First-principles data

1. orthorhombic SnTl₂TeSe₅ (Cmc2₁): r2SCAN+rVV10 Te 5s electron count per atom (filled states) 1.9, centre of gravity of the occupied Te 5s states with respect to the top of the valence band -12.02 eV, Te 5p electron count per atom (filled states) 3.3, Se 4p electron count per atom (filled states) 4.4, centre of gravity of the occupied Se 4p states with respect to the top of the valence band -2.71 eV
2. monoclinic SnCeLi₂S₄ (P2/m): r2SCAN Ce 5d electron count per atom (filled states) 1.9, Ce 4f electron count per atom (filled states) 1.1, DOS-weighted average of E − EF over occupied Ce 4f states -0.64 eV, Sn 5s electron count per atom (filled states) 1.6, DOS-weighted average of E − EF over occupied Sn 5s states -5.88 eV, Sn 5p electron count per atom (filled states) 1.7